| Formula | Space group | System | Functional | Result |
|---|---|---|---|---|
| monoclinic Li2UTe3 | C2/m | - | PET-OMat-S+D3(BJ) (machine-learned potential) | V/N 26.2 Å3/atom |
| rhombohedral Si4C(11-20) slab | R-3m | film 5.2 angstroms in thickness | HSE | electronic density of states near the Fermi level (within about 0.2 eV) 0.063 states/eV per atom |
| Mg2RhSi | P63/mmc | neutral Si vacancy, 32-atom cell, from the pure elements | GGA-PBEsol | formation enthalpy 2.74 eV |
| RaCa2As2 | P-3m1 | (11-20) surface, 12.2 Å film | PET-MAD-S 1.6 (machine-learned potential) | E_surf 0.77 J/m^2 |
| monoclinic MoTlOCl4 | C2 | - | rVV10 | V/N 23.9 Å3/atom |
| monoclinic CuSn2Sb3 | Cc | Ge_Sn (site 2 of 2), substitution level 1/12 | r²SCAN | cell length a 7.730 Å; cell parameter along the b axis 13.38 Å; cell length c 7.735 Å; average distance from the dopant site to its 4 nearest neighbors 2.713 Å; change in cell volume per atom -1.069 % |
| MgPt2Zn2Ga2 | R-3m | Ni substituting for Pt, 1 in 8 | GGA-PBEsol | energy of substitution 0.96 eV |
| monoclinic CdGePAs | Cc | - | r²SCAN | V/N 23.8 Å3/atom |
| tetragonal TaV2Fe3(101) slab | P4/mmm | film 10.7 angstroms in thickness | HSE | calculated E_gap 0.00 eV |
| cubic TaMnCoGa | F-43m | - | GGA-PBEsol | calculated E_gap 0.00 eV |
| monoclinic ordered PbS0.25Se0.75 | C2/m | - | r2SCAN-L | calculated E_gap 0.68 eV |
| monoclinic Y2Au2Zn2Hg | C2/m | - | PET-MAD-S 1.6 (machine-learned potential) | ΔHf -0.64 eV per atom |